DFT results

- amorphous InGaZnO4 (cooled at 270 K/ps), O atom (neighbours Ga at 1.85 Å (which has 5 O), Zn at 1.99 Å (3 O), In at 2.10 Å (6 O); 2.76 Å from the defect) at an O vacancy holding one H (charge +1; as H on metal; the missing O was bonded to 2 In and 2 Zn; nearest metals Zn at 1.8 Å, Zn at 1.8 Å, In at 2.6 Å, In at 2.7 Å and Ga at 2.8 Å): LAK ΔSCF on r2SCAN geometries (remark: not checked against measurements; a learned potential made the glass; without the cell's charged background, about 0.2 eV higher per unit of positive charge) O 1s BE shift vs. mean O BE of the defect-free film -0.06 eV